- hexagonal CoSn (P6/mmm), double counting: fixed, bands: r2scan, kelvin: 600: r2SCAN+DMFT at 600 K with a fixed double counting smaller of the magnetic-ion shares of the valence and conduction band edge states in DMFT, taken as 0 when no gap exists or a wide band sets it 0.00 %
- tetragonal VSbO4 (I4_1md): r2SCAN+U K0 217 GPa
- ZnMn3O4 (Pmm2): r2SCAN+U volume 12.9 Å^3/atom
- hexagonal V2AlAs3 (P6_3mc): r2SCAN+rVV10 ρ 5.25 g/cm³, energy relative to the most stable decomposition products 255 meV per atom, atomisation energy per atom 4.19 eV/atom, density of states at the Fermi energy 0.31 per eV per atom
- monoclinic SrZr2O5 (C2/m): the learned potential PET-MAD, at its own relaxed structure and not DFT's mean atomic volume of the MLFF-optimized structure 14.76 Å^3/atom, ML-potential energy of formation for structures optimised with the same potential -3.562 eV/atom, ΔE_MLIP vs. competing phases (all phases MLIP-relaxed) 105 meV per atom
- cubic LiPd6In2B (Fm-3m): r2SCAN meta-GGA net magnetic moment μ 0.00 μB/atom
- NiB2O4 (C2/c): HSE06 hybrid DFT net magnetic moment μ 0.00 μB/atom
- MoCrB4 (P3m1): r2SCAN meta-GGA ρ 6.16 g/cm³, energy relative to the most stable decomposition products 47 meV per atom, atomisation energy per atom 6.00 eV/atom, density of states at the Fermi energy 0.34 per eV per atom